KBa$_2$Bi$_2$O$_7$ (space group I4mm, No. 107) by r2SCAN → ΔH$_f$ -1.9 eV per atom
PdPbBi$_2$ (space group Cmce, No. 64) by r2SCAN → ΔH$_f$ -0.1 eV per atom
CsVS$_2$ (space group Immm, No. 71), no spin by r²SCAN+rVV10 → mass density 3.55 g cm⁻³, E$_{coh}$ 4.31 eV per atom
CsPtP (space group P2$_1$/c, No. 14) by r2SCAN → mass density 6.97 g cm⁻³, E$_{hull}$ (compound itself excluded from the hull) -69 meV atom⁻¹, E$_{coh}$ 3.98 eV per atom, density of states at the Fermi level 0.18 per eV per atom
GeH$_3$AsO$_6$ (space group P6$_3$, No. 173) by r²SCAN+rVV10 → ΔH$_f$ -1.3 eV per atom
SrNi$_2$B$_2$C (space group I4/mmm, No. 139) by PBE → mean atomic volume 12 Å^3/atom
Rb$_2$Pt$_4$AgTl$_3$ (space group P-4m2, No. 115) by r2SCAN → mean atomic volume 25 Å^3/atom
Ca$_3$MgSi$_2$O$_8$ (tricalcium magnesium disilicate) (space group C2/c, No. 15) by r2SCAN → ΔH$_f$ -3.3 eV per atom; vs lab value: Ca3MgSi2O8 (merwinite, P21/c): formation enthalpy -1090.9 kcal/mol (298 K)
CuAlCr$_2$Te$_4$ (space group I-4, No. 82) by r²SCAN+rVV10 → ΔH$_f$ -0.2 eV per atom
CsCuF$_6$ (space group R-3, No. 148) by HSE06 → calculated min. direct gap 2.93 eV
Tl$_3$ScF$_6$ (space group C2/m, No. 12), no spin by r2SCAN → mean atomic volume 19 Å^3/atom
TiWCl$_6$ (space group C2, No. 5) by r²SCAN+U → maximum local moment m$_{max}$ 1.91 μ_B, J$_s$ 0.00 T
Fe$_2$CuBe$_3$ (space group P6$_3$/mmc, No. 194) by r2SCAN → maximum local moment m$_{max}$ 2.59 μ_B, J$_s$ 0.95 T, absolute value of the spin polarization at E$_F$ 45 %, energetic preference for ferromagnetism over the lowest-lying alternative ordering 122 meV per magnetic atom
RbAlW$_2$O$_8$ (rubidium aluminum tungstate) (space group P-3m1, No. 164) by r2SCAN → mean atomic volume 17 Å^3/atom
Tl$_5$Nb$_2$S$_4$Cl$_9$ (space group Immm, No. 71) by PBE → mean atomic volume 28 Å^3/atom
PmRhIn5 (space group P4/mmm) by r2SCAN → mass density 8.36 g cm⁻³, E$_{hull}$ (compound itself excluded from the hull) -29 meV atom⁻¹, density of states at the Fermi level 0.30 per eV per atom